ωB97M-V//r2SCAN+rVV10 with a CCSD(T) cluster correction predicts that the reaction SiH2(g) + Cl* → SiH2Cl* (insertion in a surface bond) at a surface Si atom on Cl/Si(001)-(2×1) (cell cross-section 2.36 nm² parallel to the surface) (remark: not checked against measurements; a structure isn't fully relaxed) has a reaction energy (from the separated reactants to the product) of -2.69 eV.

optB88-vdW//r2SCAN+rVV10 predicts that the reaction MoO2Cl2 → MoO2Cl* + Cl* at a full inhibitor layer of acetylacetone (enol) (bound by Hacac → C5H7O2* + ½ H2; 2.5 per nm²) on bare Ru(0001) slab (cell footprint 1.57 nm²) (remark: not checked against measurements; other bonds change too) has a reaction energy (from the separated reactants to the adsorbed products) of -0.89 eV.

rev-vdW-DF2 gives the reaction WHBr* → WH* + Br* on W(110) (remark: this method puts whole depositions too far uphill) a reaction energy (each species adsorbed separately) of 0.26 eV.

rev-vdW-DF2 gives the reaction BH2N(C(CH3)(NCH(CH3)2))(CH(CH3)2)* → iPr-amd* + BH2* on Cu(111) (iPr-amd: N,N'-diisopropylacetamidinate) (remark: not checked against measurements) a reaction energy (each species adsorbed separately) of 1.10 eV.

rev-vdW-DF2//r2SCAN+rVV10 predicts that the reaction O-H* + HfCp2Cl2 → O-Hf(C5H5)Cl2* + CpH (HfCp2Cl2 = dichlorobis(cyclopentadienyl)hafnium) at a full inhibitor layer of acetic acid (bound by AcOH + OH* → C2H3O2* + H2O; 3.4 per nm²) on amorphous SiO2 with 4.1 OH per nm² (1.45 nm² cell) (remark: not checked against measurements; one patch of a glass that a learned potential made; the slab has a lower form) has a reaction energy (from the separated reactants to the separated products) of -0.14 eV.

RPBE//rev-vdW-DF2 predicts that the dissociation step P2* → 2P* on the Si-terminated t-WSi2(112) surface (remark: not checked against measurements; the surface itself rearranges) has a reaction energy (each species adsorbed separately) of -0.31 eV.

RPBE//rev-vdW-DF2 predicts that CHC(O)CHC(a) → CCHCO(a) + CH(a) on the molybdenum (110) surface (remark: not checked against measurements) has a reaction energy (each species adsorbed separately) of -0.67 eV.

ωB97M-V//r2SCAN+rVV10 predicts that the reaction O-H* + HfCl4 → O-HfCl3* + HCl at a full inhibitor layer of butylphosphonic acid (bound by BuPO3H2 + OH* → PC4H10O3* + H2O; 3.3 per nm²), less one molecule per cell, on amorphous HfO2 with 6.7 OH per nm² (1.19 nm² cell) (remark: not checked against measurements; one patch of a glass that a learned potential made) has a reaction energy (from the separated reactants to the separated products) of -1.49 eV.